La3NiPt2In3 [P-62m]; r²SCAN; modulus of rigidity (G) 30.9 GPa; modulus of elasticity in tension 82.9 GPa; Poisson ratio (ν) 0.34; D_calc 9.50 g/cc; bulk modulus (K) 85.9 GPa; universal anisotropic index 0.89
BiO8ScV2 [P-3m1, trigonal]; r²SCAN; modulus of rigidity (G) 30.9 GPa; modulus of elasticity in tension 84.4 GPa; Poisson ratio (ν) 0.37; D_calc 4.55 g/cc; bulk modulus (K) 106 GPa; universal anisotropic index 0.77